Computed values

DD-PBE0 run on hole-induced peroxide defect (self-trapped holes, net charge +2) in underdense amorphous InGaZnO4 (5.24 g/cm³), localized within a few Å of an O site at the valence band maximum, originally coordinated by one Ga (1.81 Å) and two Zn (1.93, 1.95 Å) (remark: a learned potential made the glass; not checked against measurements, and a related check on crystals missed; one site in one model) finished: (2+/0) CTL below the CBM = 2.56 eV, (2+/0) CTL above the VBM = 1.18 eV